Task: estimate the r²SCAN+U result for a Mo2GdTlO8(010) slab (Pbcn).
Answer: E_vac − E_VBM 6.70 eV

Q: What does Eliashberg theory (on r²SCAN's linear response, with PBEsol's spin-orbit correction) give for Pd3Sr2Sb4 (I4/mmm)?
A: The electronic heat capacity coefficient calculated with r2SCAN, after any correction for spin-orbit interaction is 12.59 mJ/(mol K²), the anisotropic Eliashberg T_c (r2SCAN, with any spin-orbit correction) is 1.9 K, the electron-phonon coupling parameter λ_el-ph is 0.63, the isotropic Migdal–Eliashberg critical temperature is 1.2 K, the relative width of the superconducting gap distribution on the Fermi surface in r2SCAN, with any spin-orbit coupling correction is 157 % and the intrinsic London penetration depth from r²SCAN, with any correction for spin-orbit coupling is 71 nm.

Q: What does r²SCAN+U+rVV10 give for MnLiCl3 (C2/m)?
A: The crystal density is 2.71 g/cc and the energy relative to competing phases is 19 meV atom⁻¹.

Task: estimate the r²SCAN+rVV10 result for Mo2Ba3O9 (R-3c).
Answer: formation enthalpy -2.85 eV atom⁻¹

Task: estimate the r²SCAN+rVV10 result for In2Rh2Ba3 (C2/m) (remark: the magnetic order is undecided).
Answer: largest local moment 0.06 Bohr magnetons, saturation magnetisation μ_0M_s 0.03 T and absolute value of the spin polarization at E_F 2 %

Task: estimate the r²SCAN+rVV10 result for wurtzite-stannite SnHgAg2S4.
Answer: theoretical E_g 0.35 eV
In experiments on it, the band gap is 1.32 eV (wurtzite-stannite).

Task: estimate the HSE result for stannous phosphate (P21/c).
Answer: theoretical minimum direct energy gap 4.65 eV

Task: estimate the r²SCAN result for a Ce3GeTe2(111) slab (C2/m).
Answer: workfunction 2.90 eV

Q: What does HSE give for In3Cu3SiSe8 (P-4)?
A: The formation enthalpy is -0.57 eV atom⁻¹.

Task: estimate the an optimally tuned hybrid result for magnesium aluminate (R3m).
Answer: theoretical E_g 8.30 eV

Task: estimate the r²SCAN result for CuHf2Si4 (Cmcm).
Answer: formation enthalpy -0.52 eV atom⁻¹

Task: estimate the r²SCAN+rVV10 result for Sn4Ti6Ho (R-3m).
Answer: bulk modulus K 105 GPa